Calculated properties

Calculations on ABW-type LiZnAsO$_4$·H$_2$O with r2SCAN yield a bandgap pressure coefficient α$_P$ of 39.0 meV/GPa, a calculated band-gap deformation potential dE_g/d ln V of -1.38 eV, a calculated volume deformation potential of the minimum direct band gap of -1.90 eV and a bulk modulus of elasticity of 35.3 GPa. With r2SCAN, we obtain for CuNi$_3$Zn$_4$ (I4/mmm, no. 139) (remark: metallic, and in good metals electrons carry most of the heat) an electronic heat conductivity λ$_e$ at 300 K by the Wiedemann–Franz–Lorenz law of 140 W/(m K), a Pugh's ratio B/G of 2.46, a longitudinal sound velocity v$_L$ of 5.29 km/s, a transverse acoustic velocity of 2.72 km/s, an average sound speed v$_{avg}$ of 3.04 km/s, a Debye temperature of 398 K and a κ$_{ph}$,min of 1.2 W/(m K). With r2SCAN, we obtain for CoIrV$_2$ (P4/mmm, no. 123) a K$_0$ of 243 GPa. With r2SCAN+rVV10, we obtain for Bi$_2$Cs$_2$Rb$_2$Zn (R$\bar{3}$m, no. 166) a Cs-site V$_{zz}$ of 0.75 ×10²¹ V/m², a quadrupole asymmetry parameter for cesium of 0.00, a magnitude of the Cs quadrupole coupling constant of 0.062 MHz, a highest NQR transition frequency for Cs of 0.013 MHz, a Rb-site V$_{zz}$ of 4.78 ×10²¹ V/m² and a quadrupole asymmetry parameter for rubidium of 0.00.